Formula, Space group, Method, Phonon-limited resistivity at 300 K [μΩ cm]
ScHoB₄, No. 191, r2SCAN, 11.9
Sc₅As₄Se, No. 87, PBEsol, 16.5
Cu3InS4, I-42m, PBEsol, 27.1
CdDy₂Ge₂, No. 127, r2SCAN, 41.0
W₄PbO₁₂, No. 229, r2SCAN, 14.6
V₂LaB₆, No. 71, r2SCAN, 18.0
MoN, No. 194, PBEsol, 15.2
Mo₅GeB₂, No. 140, r2SCAN, 40.4